First-principles data

When ordered AlP0.75As0.25 [#160] is calculated with PBEsol, the isotropic aggregate VS is 4.028 km/s and the Debye temperature from elastic constants is 483.6 K. When the (111) surface of AuIn2 [Fm-3m] (7.5 Å film) is calculated with r2SCAN, the workfunction is 4.02 eV.